Computed values

a-Ga-Zn-O (Ga:Zn = 1:5) containing an O_i defect, at the position where it settles into a peroxide moiety at charge 0, one O bridging Zn atoms at 1.99 and 2.02 Å, the other bridging Zn atoms at 2.05 and 2.12 Å by DD-PBE0 (remark: a learned potential made the glass; not checked against measurements, and a related check on crystals missed; one site in one model) → transition level below conduction band (0/-2) 1.69 eV, transition level above valence band (0/-2) 1.87 eV
NH₃ molecule adsorbed on the bare (001) facet of W₂N in the tetragonal β-Mo₂N structure, non-dissociative adsorption, θ = 0.68 nm⁻² by RPBE (remark: the surface is metastable, as it has a lower form) → shortest bond from adsorbate N to surface W 2.29 Å
diamond cubic Si, vacancy, charge -1, spin 1/2, about C2v symmetry, nucleus: Si with 4 Si at 2.36 to 2.37 Å, 6.12 Å from the atom with the most spin, mean of 2 alike by PBEsol on HSE06 geometries (remark: not the lowest state that a search found; the ground state is unsure) → net spin on the atom (in its Voronoi cell) 0.012 electrons
monoclinic HfO2 [P21/c], interstitial Ni, charge +1, spin 1/2, about Ci symmetry, nucleus: Ni with 4 O at 1.98 to 1.99 Å and 2 Hf at 2.47 to 2.48 Å, part of the defect and with the most spin by HSE06 (remark: transition-metal guests' couplings missed their lab check; the orbital term is left out, and may be large) → axial ⁶¹Ni hyperfine coupling b (A∥ = a + 2b) 85.5 MHz